Computed values

1. Heusler ErPd2In, neutral antisite indium on the erbium sublattice, 32-atom cell, from the pure elements: DFT (r2SCAN) (remark: doubtful: it includes the strain energy of another functional's geometry) defect formation energy 1.59 eV
2. RhIr2W in No. 38, neutral W-site vacancy (V_W) (site 1 of 2), 32-atom cell, chemical potentials of the pure elements: vdW-DF-C09 (remark: doubtful: it includes the strain energy of another functional's geometry) defect formation energy 3.57 eV
3. HgNa2Br4 in No. 65, neutral Br-site vacancy (V_Br) (4-fold site), 28-atom cell, chemical potentials of the pure elements: rMS-RPBEl (remark: doubtful: it includes the strain energy of another functional's geometry) defect formation energy 1.81 eV
4. Ca3Ni6Cu2Al in C2/m, neutral Ca vacancy (16-fold site), 36-atom cell, from the pure elements: BEEF-vdW (remark: doubtful: it includes the strain energy of another functional's geometry) defect formation energy 1.75 eV
5. AgAu3La2Si4 in No. 115, neutral O interstitial (O_i), 30-atom cell, chemical potentials of the pure elements: DFT (r2SCAN) defect formation energy -2.52 eV
6. Hf8C3N3S2 in No. 164, neutral N-site vacancy (V_N) (site 2 of 2), 48-atom cell, chemical potentials of the pure elements: DFT (r2SCAN) (remark: doubtful) defect formation energy 3.49 eV
7. RuCoP2 in No. 11, neutral P-on-Ru antisite defect (P_Ru), 32-atom cell, chemical potentials of the pure elements: hybrid DFT (HSE06) (remark: doubtful: it includes the strain energy of another functional's geometry) defect formation energy 3.43 eV
8. Sc4Ag2ZnAl in R-3m, neutral Ag vacancy, 32-atom cell, from the pure elements: DFT (LDA) (remark: doubtful: it includes the strain energy of another functional's geometry) defect formation energy 1.82 eV
9. MnCu2GeSe4 in No. 31, neutral Ge-site vacancy (V_Ge), 32-atom cell, chemical potentials of the pure elements: vdW-DF-C09 (remark: doubtful: it includes the strain energy of another functional's geometry) defect formation energy 1.66 eV
10. ordered CdS0.75Te0.25 in No. 115, neutral Te-site vacancy (V_Te), 32-atom cell, chemical potentials of the pure elements: hybrid DFT (HSE06) (remark: doubtful: it includes the strain energy of another functional's geometry) defect formation energy 2.71 eV
11. Sc4Y2O9 in No. 8, neutral native O interstitial (O_i), 30-atom cell, chemical potentials of the pure elements: SevenNet-0 (machine-learned potential) defect formation energy 1.33 eV
12. kaliochalcite (KH3Cu2S2O10), neutral native Cu interstitial (Cu_i), 36-atom cell, chemical potentials of the pure elements: SevenNet-0 (machine-learned potential) defect formation energy 0.85 eV
13. ordered Hg0.5Zn0.5Se0.25Te0.75 in No. 6, neutral Hg-site vacancy (V_Hg) (site 4 of 4), 32-atom cell, chemical potentials of the pure elements: MACE-MPA-0 (machine-learned potential) defect formation energy 0.43 eV
14. Ba2Ga7Sn in P-4m2, neutral Ga interstitial, 30-atom cell, from the pure elements: hybrid DFT (HSE06) (remark: doubtful: it includes the strain energy of another functional's geometry) defect formation energy 2.22 eV
15. Ga6InP2As5 in No. 8, neutral As-on-Ga antisite defect (As_Ga) (site 1 of 6), 28-atom cell, chemical potentials of the pure elements: PBEsol+D3(BJ) (remark: doubtful: it includes the strain energy of another functional's geometry) defect formation energy 2.08 eV
16. Pt2Se3Te in P3m1, neutral Te-on-Pt antisite (site 4 of 4), 36-atom cell, from the pure elements: r2SCAN+D3(BJ) defect formation energy 1.76 eV
17. Ti5CrC2N4 in P1, neutral C vacancy (next to 2 Cr and 4 Ti), 24-atom cell, from the pure elements: PET-OMat-S (machine-learned potential) defect formation energy 0.53 eV
18. PtSr2H4 in No. 139, neutral Pt-site vacancy (V_Pt), 35-atom cell, chemical potentials of the pure elements: DFT (r2SCAN) defect formation energy 2.15 eV
19. Al3PAsSb in P1, neutral Al vacancy (site 1 of 6), 48-atom cell, from the pure elements: DFT-PBEsol (remark: doubtful) defect formation energy 3.53 eV
20. ordered In0.75Al0.25As in No. 115, neutral native In interstitial (In_i), 32-atom cell, chemical potentials of the pure elements: DFT-PBEsol (remark: doubtful) defect formation energy 2.80 eV
21. Ga5Al3Sb8 in Cm, neutral Sb-on-Ga antisite (site 3 of 5), 48-atom cell, from the pure elements: PET-OMat-S (machine-learned potential) defect formation energy 1.55 eV
22. Rh6SrSbAs3 in No. 187, neutral native Sr interstitial (Sr_i), 33-atom cell, chemical potentials of the pure elements: r2SCAN+SOC (remark: doubtful: it includes the strain energy of another functional's geometry) defect formation energy 6.15 eV
23. Pt9Sn2Bi in P4/mmm, neutral Bi-on-Pt antisite (site 4 of 4), 24-atom cell, from the pure elements: rev-vdW-DF2 (remark: doubtful: it includes the strain energy of another functional's geometry) defect formation energy 1.99 eV
24. GaZr2 in No. 194, neutral Ga-site vacancy (V_Ga), Ga-rich environment, 36 atoms per supercell: r2SCAN+SOC (remark: doubtful: it includes the strain energy of another functional's geometry) defect formation energy 3.69 eV
25. In9Ir2Sr in No. 191, neutral Ir-site vacancy (V_Ir), 36-atom cell, chemical potentials of the pure elements: MACE-MPA-0 (machine-learned potential) defect formation energy 0.85 eV
26. Pd6TaHf in No. 194, neutral Pd-on-Hf antisite defect (Pd_Hf), 32-atom cell, chemical potentials of the pure elements: DFT-PBEsol defect formation energy 2.60 eV
27. CdZn3S2Te2 in Pm, neutral S vacancy (next to 2 Cd and 2 Zn), 32-atom cell, from the pure elements: BLYP (remark: doubtful: it includes the strain energy of another functional's geometry) defect formation energy 1.99 eV
28. Al3In3P5As in No. 1, neutral P-site vacancy (V_P) (site 2 of 5), 24-atom cell, chemical potentials of the pure elements: r2SCAN+rVV10 defect formation energy 3.30 eV
29. SnInPt4Ba2 in No. 164, neutral Pt-site vacancy (V_Pt) (next to 3 In and 3 Pt), 32-atom cell, chemical potentials of the pure elements: DFT (r2SCAN) defect formation energy 0.84 eV
30. In2BNP2 in No. 156, neutral O interstitial (O_i), 24-atom cell, chemical potentials of the pure elements: DFT-PBEsol defect formation energy -2.78 eV
31. In6N5As in P3m1, neutral In vacancy (site 6 of 6), 36-atom cell, from the pure elements: MS0 (remark: doubtful: it includes the strain energy of another functional's geometry) defect formation energy 4.54 eV
32. Zn4PdPt3Ba2 in No. 115, neutral Zn-site vacancy (V_Zn) (site 3 of 3), 30-atom cell, chemical potentials of the pure elements: OFR2 (remark: doubtful: it includes the strain energy of another functional's geometry) defect formation energy 1.31 eV